Computed values

Compound  Symmetry  System  Method  Strain energy per atom [meV/atom]  Applied uniaxial stress (σ > 0 for tension) [GPa]
hexagonal Zn4InAlO7  #194  ε_[1-100] = -0.8%, uniaxial  r2SCAN meta-GGA  0.375  -1.209
InAl5As3P3  P3m1  -2.25% uniaxial strain along [11-20], other dimensions held  SevenNet-l3i5 (machine-learned potential)  4.407  -2.779